monoclinic HfO$_2$ [P2$_1$/c], lutetium substitutional on hafnium adjacent to a titanium substitutional on hafnium (LuHf–TiHf), charge +2, spin 3/2, about C1 symmetry, nucleus: Lu with 7 O at 2.14 to 2.29 Å, part of the defect, 3.89 Å from the atom with the most spin by PBEsol on HSE06 geometries -> site spin magnetisation (Voronoi-cell integration) 0.017 electrons
Pb-doped 3C-SiC (F-43m, 7.6×10²⁰ cm⁻³, 1.56% of C sites substituted), neutral dopants in a periodic supercell, undoped r2SCAN lattice parameters, without SOC by r²SCAN (remark: not checked against measurements) -> cell volume times rms matrix element of the dopant potential between conduction states separated by 1.44 Å⁻¹ and lying 0.00 eV from the band edge 130 eV Å³